Computed values

Zr$_4$N (#64) / DFT (r2SCAN) / r2SCAN square-wire resistivity ρ (w = 8 nm, T = 300 K, any SOC correction included) 76.6 μΩ cm / electron Drude lifetime τ$_D$ at T = 300 K from r2SCAN, with spin–orbit correction if any 15.7 fs / Ziman resistivity ρ$_e$-ph at T = 77 K (r²SCAN plus SOC correction, if any) 7.63 μΩ cm / plasma energy ħω_p calculated with r2SCAN, including any SOC shift 2.44 eV / phonon-limited TCR at 300 K 0.372 % per K / ρ$_{max}$/ρ$_{min}$ over directions (r2SCAN, SOC-corrected where applicable) 1.24
Zr5C4O (R-3m) / DFT (r2SCAN) / r2SCAN square-wire resistivity ρ (w = 8 nm, T = 300 K, any SOC correction included) 55.7 μΩ cm / electron Drude lifetime τ$_D$ at T = 300 K from r2SCAN, with spin–orbit correction if any 3.9 fs / Ziman resistivity ρ$_e$-ph at T = 77 K (r²SCAN plus SOC correction, if any) 7.49 μΩ cm / plasma energy ħω_p calculated with r2SCAN, including any SOC shift 4.42 eV / r2SCAN phonon-limited temperature coefficient of resistivity α at 300 K with any correction for spin-orbit coupling 0.408 % per K / electrical resistivity anisotropy ratio (max/min) 1.99
Pd$_2$Ag (#71), spin-orbit: if heavy / DFT (r2SCAN) / r2SCAN square-wire resistivity ρ (w = 8 nm, T = 300 K, any SOC correction included) 11.0 μΩ cm
Dy$_5$As$_4$S (#87) / DFT (r2SCAN) / r2SCAN square-wire resistivity ρ (w = 8 nm, T = 300 K, any SOC correction included) 40.0 μΩ cm / Drude relaxation time at 300 K 20.1 fs / Ziman resistivity ρ$_e$-ph at T = 77 K (r²SCAN plus SOC correction, if any) 2.84 μΩ cm / r2SCAN plasma frequency 3.61 eV / r2SCAN phonon-limited temperature coefficient of resistivity α at 300 K with any correction for spin-orbit coupling 0.363 % per K / ρ$_{max}$/ρ$_{min}$ over directions (r2SCAN, SOC-corrected where applicable) 1.05
Sr2Cu5Al5 (Cmmm), spin-orbit: if heavy / DFT (r2SCAN) / r2SCAN square-wire resistivity ρ (w = 8 nm, T = 300 K, any SOC correction included) 24.7 μΩ cm
Zr$_2$ZnC (#63) / DFT (r2SCAN) / r2SCAN square-wire resistivity ρ (w = 8 nm, T = 300 K, any SOC correction included) 38.3 μΩ cm / electron Drude lifetime τ$_D$ at T = 300 K from r2SCAN, with spin–orbit correction if any 12.8 fs / Ziman resistivity ρ$_e$-ph at T = 77 K (r²SCAN plus SOC correction, if any) 4.40 μΩ cm / plasma energy ħω_p calculated with r2SCAN, including any SOC shift 3.42 eV / phonon-limited TCR at 300 K 0.401 % per K / ρ$_{max}$/ρ$_{min}$ over directions (r2SCAN, SOC-corrected where applicable) 2.35
Y$_4$GeSe$_3$ (#139) / DFT (r2SCAN) / r2SCAN square-wire resistivity ρ (w = 8 nm, T = 300 K, any SOC correction included) 36.4 μΩ cm / electron Drude lifetime τ$_D$ at T = 300 K from r2SCAN, with spin–orbit correction if any 11.0 fs / phonon-limited electrical resistivity at 77 K from the Ziman formula 3.67 μΩ cm / plasma energy ħω_p calculated with r2SCAN, including any SOC shift 4.42 eV / r2SCAN phonon-limited temperature coefficient of resistivity α at 300 K with any correction for spin-orbit coupling 0.358 % per K / ρ$_{max}$/ρ$_{min}$ over directions (r2SCAN, SOC-corrected where applicable) 1.27
Y4Cu2Cd3 (P2/m) / DFT (r2SCAN) / r2SCAN square-wire resistivity ρ (w = 8 nm, T = 300 K, any SOC correction included) 44.1 μΩ cm / Drude relaxation time at 300 K 7.57 fs / Ziman resistivity ρ$_e$-ph at T = 77 K (r²SCAN plus SOC correction, if any) 11.09 μΩ cm / r2SCAN plasma frequency 3.48 eV / r2SCAN phonon-limited temperature coefficient of resistivity α at 300 K with any correction for spin-orbit coupling 0.345 % per K / ρ$_{max}$/ρ$_{min}$ over directions (r2SCAN, SOC-corrected where applicable) 2.95
CrB-type scandium monosilicide (#63) / DFT (r2SCAN) / r2SCAN square-wire resistivity ρ (w = 8 nm, T = 300 K, any SOC correction included) 13.5 μΩ cm / electron Drude lifetime τ$_D$ at T = 300 K from r2SCAN, with spin–orbit correction if any 17.2 fs / Ziman resistivity ρ$_e$-ph at T = 77 K (r²SCAN plus SOC correction, if any) 1.43 μΩ cm / plasma energy ħω_p calculated with r2SCAN, including any SOC shift 4.01 eV / r2SCAN phonon-limited temperature coefficient of resistivity α at 300 K with any correction for spin-orbit coupling 0.411 % per K / electrical resistivity anisotropy ratio (max/min) 5.42
Sc3Se4 (Cmmm) / DFT (r2SCAN) / r2SCAN square-wire resistivity ρ (w = 8 nm, T = 300 K, any SOC correction included) 48.1 μΩ cm / electron Drude lifetime τ$_D$ at T = 300 K from r2SCAN, with spin–orbit correction if any 14.8 fs / Ziman resistivity ρ$_e$-ph at T = 77 K (r²SCAN plus SOC correction, if any) 3.59 μΩ cm / plasma energy ħω_p calculated with r2SCAN, including any SOC shift 3.40 eV / r2SCAN phonon-limited temperature coefficient of resistivity α at 300 K with any correction for spin-orbit coupling 0.373 % per K / ρ$_{max}$/ρ$_{min}$ over directions (r2SCAN, SOC-corrected where applicable) 1.12
CaMgPd (#62) / DFT (r2SCAN) / r2SCAN square-wire resistivity ρ (w = 8 nm, T = 300 K, any SOC correction included) 19.9 μΩ cm / electron Drude lifetime τ$_D$ at T = 300 K from r2SCAN, with spin–orbit correction if any 23.9 fs / Ziman resistivity ρ$_e$-ph at T = 77 K (r²SCAN plus SOC correction, if any) 1.66 μΩ cm / plasma energy ħω_p calculated with r2SCAN, including any SOC shift 4.57 eV / r2SCAN phonon-limited temperature coefficient of resistivity α at 300 K with any correction for spin-orbit coupling 0.360 % per K / ρ$_{max}$/ρ$_{min}$ over directions (r2SCAN, SOC-corrected where applicable) 1.37
Zr$_2$TcIn (#225), spin-orbit: if heavy / DFT (r2SCAN) / r2SCAN square-wire resistivity ρ (w = 8 nm, T = 300 K, any SOC correction included) 99.6 μΩ cm
Ti$_5$Si (#155) / DFT (r2SCAN) / r2SCAN square-wire resistivity ρ (w = 8 nm, T = 300 K, any SOC correction included) 87.9 μΩ cm / electron Drude lifetime τ$_D$ at T = 300 K from r2SCAN, with spin–orbit correction if any 9.0 fs / Ziman resistivity ρ$_e$-ph at T = 77 K (r²SCAN plus SOC correction, if any) 9.42 μΩ cm / plasma energy ħω_p calculated with r2SCAN, including any SOC shift 2.64 eV / phonon-limited TCR at 300 K 0.381 % per K / ρ$_{max}$/ρ$_{min}$ over directions (r2SCAN, SOC-corrected where applicable) 1.45
Sc$_2$InS$_4$ (#227) / DFT (r2SCAN) / r2SCAN square-wire resistivity ρ (w = 8 nm, T = 300 K, any SOC correction included) 180.6 μΩ cm / electron Drude lifetime τ$_D$ at T = 300 K from r2SCAN, with spin–orbit correction if any 5.5 fs / Ziman resistivity ρ$_e$-ph at T = 77 K (r²SCAN plus SOC correction, if any) 21.48 μΩ cm / plasma energy ħω_p calculated with r2SCAN, including any SOC shift 2.54 eV / phonon-limited TCR at 300 K 0.367 % per K / ρ$_{max}$/ρ$_{min}$ over directions (r2SCAN, SOC-corrected where applicable) 1.00
Ba$_2$RhAg (#194) / DFT (r2SCAN) / r2SCAN square-wire resistivity ρ (w = 8 nm, T = 300 K, any SOC correction included) 66.2 μΩ cm / electron Drude lifetime τ$_D$ at T = 300 K from r2SCAN, with spin–orbit correction if any 49.4 fs / Ziman resistivity ρ$_e$-ph at T = 77 K (r²SCAN plus SOC correction, if any) 6.85 μΩ cm / r2SCAN plasma frequency 1.82 eV / r2SCAN phonon-limited temperature coefficient of resistivity α at 300 K with any correction for spin-orbit coupling 0.340 % per K / ρ$_{max}$/ρ$_{min}$ over directions (r2SCAN, SOC-corrected where applicable) 1.62
LiMg$_3$Zn (#63) / DFT (r2SCAN) / r2SCAN square-wire resistivity ρ (w = 8 nm, T = 300 K, any SOC correction included) 22.9 μΩ cm / electron Drude lifetime τ$_D$ at T = 300 K from r2SCAN, with spin–orbit correction if any 20.5 fs / Ziman resistivity ρ$_e$-ph at T = 77 K (r²SCAN plus SOC correction, if any) 0.91 μΩ cm / plasma energy ħω_p calculated with r2SCAN, including any SOC shift 5.92 eV / r2SCAN phonon-limited temperature coefficient of resistivity α at 300 K with any correction for spin-orbit coupling 0.380 % per K / electrical resistivity anisotropy ratio (max/min) 1.23
La$_2$Pd$_3$Si (#166), spin-orbit: if heavy / DFT (r2SCAN) / r2SCAN square-wire resistivity ρ (w = 8 nm, T = 300 K, any SOC correction included) 46.8 μΩ cm
TmMg$_{16}$Al$_{12}$ (#217) / DFT (r2SCAN) / r2SCAN square-wire resistivity ρ (w = 8 nm, T = 300 K, any SOC correction included) 49.3 μΩ cm / electron Drude lifetime τ$_D$ at T = 300 K from r2SCAN, with spin–orbit correction if any 13.1 fs / Ziman resistivity ρ$_e$-ph at T = 77 K (r²SCAN plus SOC correction, if any) 3.10 μΩ cm / plasma energy ħω_p calculated with r2SCAN, including any SOC shift 3.95 eV / r2SCAN phonon-limited temperature coefficient of resistivity α at 300 K with any correction for spin-orbit coupling 0.379 % per K / ρ$_{max}$/ρ$_{min}$ over directions (r2SCAN, SOC-corrected where applicable) 1.00
YCoSi$_2$ (#63) / DFT (r2SCAN) / r2SCAN square-wire resistivity ρ (w = 8 nm, T = 300 K, any SOC correction included) 23.1 μΩ cm / electron Drude lifetime τ$_D$ at T = 300 K from r2SCAN, with spin–orbit correction if any 9.1 fs / Ziman resistivity ρ$_e$-ph at T = 77 K (r²SCAN plus SOC correction, if any) 3.41 μΩ cm / plasma energy ħω_p calculated with r2SCAN, including any SOC shift 4.70 eV / r2SCAN phonon-limited temperature coefficient of resistivity α at 300 K with any correction for spin-orbit coupling 0.377 % per K / ρ$_{max}$/ρ$_{min}$ over directions (r2SCAN, SOC-corrected where applicable) 4.67
SrCa$_2$Ag$_4$ (#71) / DFT (r2SCAN) / r2SCAN square-wire resistivity ρ (w = 8 nm, T = 300 K, any SOC correction included) 22.1 μΩ cm / electron Drude lifetime τ$_D$ at T = 300 K from r2SCAN, with spin–orbit correction if any 18.8 fs / Ziman resistivity ρ$_e$-ph at T = 77 K (r²SCAN plus SOC correction, if any) 2.97 μΩ cm / plasma energy ħω_p calculated with r2SCAN, including any SOC shift 4.34 eV / r2SCAN phonon-limited temperature coefficient of resistivity α at 300 K with any correction for spin-orbit coupling 0.343 % per K / electrical resistivity anisotropy ratio (max/min) 2.09
ScGeO (P4/nmm) / DFT (r2SCAN) / r2SCAN square-wire resistivity ρ (w = 8 nm, T = 300 K, any SOC correction included) 18.7 μΩ cm / electron Drude lifetime τ$_D$ at T = 300 K from r2SCAN, with spin–orbit correction if any 8.8 fs / Ziman resistivity ρ$_e$-ph at T = 77 K (r²SCAN plus SOC correction, if any) 1.97 μΩ cm / plasma energy ħω_p calculated with r2SCAN, including any SOC shift 6.59 eV / phonon-limited TCR at 300 K 0.364 % per K / ρ$_{max}$/ρ$_{min}$ over directions (r2SCAN, SOC-corrected where applicable) 70.63
ScMg2Zn (Pmma), spin-orbit: if heavy / DFT (r2SCAN) / r2SCAN square-wire resistivity ρ (w = 8 nm, T = 300 K, any SOC correction included) 41.1 μΩ cm
Ti$_3$NbC$_4$ (#65) / DFT (r2SCAN) / r2SCAN square-wire resistivity ρ (w = 8 nm, T = 300 K, any SOC correction included) 22.3 μΩ cm / electron Drude lifetime τ$_D$ at T = 300 K from r2SCAN, with spin–orbit correction if any 11.7 fs / Ziman resistivity ρ$_e$-ph at T = 77 K (r²SCAN plus SOC correction, if any) 0.88 μΩ cm / plasma energy ħω_p calculated with r2SCAN, including any SOC shift 5.18 eV / r2SCAN phonon-limited temperature coefficient of resistivity α at 300 K with any correction for spin-orbit coupling 0.503 % per K / electrical resistivity anisotropy ratio (max/min) 1.04
Y5Si3 (P63/mcm) / DFT (r2SCAN) / r2SCAN square-wire resistivity ρ (w = 8 nm, T = 300 K, any SOC correction included) 169.5 μΩ cm / Drude relaxation time at 300 K 12.7 fs / Ziman resistivity ρ$_e$-ph at T = 77 K (r²SCAN plus SOC correction, if any) 23.03 μΩ cm / r2SCAN plasma frequency 1.70 eV / r2SCAN phonon-limited temperature coefficient of resistivity α at 300 K with any correction for spin-orbit coupling 0.360 % per K / ρ$_{max}$/ρ$_{min}$ over directions (r2SCAN, SOC-corrected where applicable) 1.05
Sc$_4$Rh$_7$Ge$_6$ (#229) / DFT (r2SCAN) / r2SCAN square-wire resistivity ρ (w = 8 nm, T = 300 K, any SOC correction included) 63.6 μΩ cm / electron Drude lifetime τ$_D$ at T = 300 K from r2SCAN, with spin–orbit correction if any 14.0 fs / Ziman resistivity ρ$_e$-ph at T = 77 K (r²SCAN plus SOC correction, if any) 5.84 μΩ cm / plasma energy ħω_p calculated with r2SCAN, including any SOC shift 2.89 eV / phonon-limited TCR at 300 K 0.368 % per K / ρ$_{max}$/ρ$_{min}$ over directions (r2SCAN, SOC-corrected where applicable) 1.00
Ti$_4$C$_3$O (#166) / DFT (r2SCAN) / r2SCAN square-wire resistivity ρ (w = 8 nm, T = 300 K, any SOC correction included) 46.3 μΩ cm / electron Drude lifetime τ$_D$ at T = 300 K from r2SCAN, with spin–orbit correction if any 8.9 fs / Ziman resistivity ρ$_e$-ph at T = 77 K (r²SCAN plus SOC correction, if any) 2.26 μΩ cm / plasma energy ħω_p calculated with r2SCAN, including any SOC shift 3.78 eV / r2SCAN phonon-limited temperature coefficient of resistivity α at 300 K with any correction for spin-orbit coupling 0.463 % per K / ρ$_{max}$/ρ$_{min}$ over directions (r2SCAN, SOC-corrected where applicable) 2.74
Sc6As5Se (C2/m) / DFT (r2SCAN) / r2SCAN square-wire resistivity ρ (w = 8 nm, T = 300 K, any SOC correction included) 55.0 μΩ cm / electron Drude lifetime τ$_D$ at T = 300 K from r2SCAN, with spin–orbit correction if any 26.6 fs / Ziman resistivity ρ$_e$-ph at T = 77 K (r²SCAN plus SOC correction, if any) 1.58 μΩ cm / plasma energy ħω_p calculated with r2SCAN, including any SOC shift 3.37 eV / r2SCAN phonon-limited temperature coefficient of resistivity α at 300 K with any correction for spin-orbit coupling 0.390 % per K / ρ$_{max}$/ρ$_{min}$ over directions (r2SCAN, SOC-corrected where applicable) 1.03
scandium digermanide (#63) / DFT (r2SCAN) / r2SCAN square-wire resistivity ρ (w = 8 nm, T = 300 K, any SOC correction included) 24.4 μΩ cm / electron Drude lifetime τ$_D$ at T = 300 K from r2SCAN, with spin–orbit correction if any 8.1 fs / Ziman resistivity ρ$_e$-ph at T = 77 K (r²SCAN plus SOC correction, if any) 2.95 μΩ cm / plasma energy ħω_p calculated with r2SCAN, including any SOC shift 5.58 eV / r2SCAN phonon-limited temperature coefficient of resistivity α at 300 K with any correction for spin-orbit coupling 0.363 % per K / electrical resistivity anisotropy ratio (max/min) 2.43
SrCu$_2$Si$_2$ (#139) / DFT (r2SCAN) / r2SCAN square-wire resistivity ρ (w = 8 nm, T = 300 K, any SOC correction included) 18.5 μΩ cm / electron Drude lifetime τ$_D$ at T = 300 K from r2SCAN, with spin–orbit correction if any 14.3 fs / Ziman resistivity ρ$_e$-ph at T = 77 K (r²SCAN plus SOC correction, if any) 1.32 μΩ cm / r2SCAN plasma frequency 5.83 eV / r2SCAN phonon-limited temperature coefficient of resistivity α at 300 K with any correction for spin-orbit coupling 0.384 % per K / ρ$_{max}$/ρ$_{min}$ over directions (r2SCAN, SOC-corrected where applicable) 1.52
Li3Pd4 (R-3) / DFT (r2SCAN) / r2SCAN square-wire resistivity ρ (w = 8 nm, T = 300 K, any SOC correction included) 31.4 μΩ cm / electron Drude lifetime τ$_D$ at T = 300 K from r2SCAN, with spin–orbit correction if any 20.0 fs / Ziman resistivity ρ$_e$-ph at T = 77 K (r²SCAN plus SOC correction, if any) 2.76 μΩ cm / plasma energy ħω_p calculated with r2SCAN, including any SOC shift 4.19 eV / r2SCAN phonon-limited temperature coefficient of resistivity α at 300 K with any correction for spin-orbit coupling 0.354 % per K / electrical resistivity anisotropy ratio (max/min) 1.07
Na$_5$Ca$_2$ (#139) / DFT (r2SCAN) / r2SCAN square-wire resistivity ρ (w = 8 nm, T = 300 K, any SOC correction included) 22.9 μΩ cm / electron Drude lifetime τ$_D$ at T = 300 K from r2SCAN, with spin–orbit correction if any 38.9 fs / Ziman resistivity ρ$_e$-ph at T = 77 K (r²SCAN plus SOC correction, if any) 1.04 μΩ cm / plasma energy ħω_p calculated with r2SCAN, including any SOC shift 4.86 eV / r2SCAN phonon-limited temperature coefficient of resistivity α at 300 K with any correction for spin-orbit coupling 0.348 % per K / electrical resistivity anisotropy ratio (max/min) 1.02
Ti2C (Fd-3m) / DFT (r2SCAN) / r2SCAN square-wire resistivity ρ (w = 8 nm, T = 300 K, any SOC correction included) 47.9 μΩ cm / electron Drude lifetime τ$_D$ at T = 300 K from r2SCAN, with spin–orbit correction if any 24.0 fs / Ziman resistivity ρ$_e$-ph at T = 77 K (r²SCAN plus SOC correction, if any) 1.90 μΩ cm / plasma energy ħω_p calculated with r2SCAN, including any SOC shift 2.73 eV / r2SCAN phonon-limited temperature coefficient of resistivity α at 300 K with any correction for spin-orbit coupling 0.445 % per K / electrical resistivity anisotropy ratio (max/min) 1.00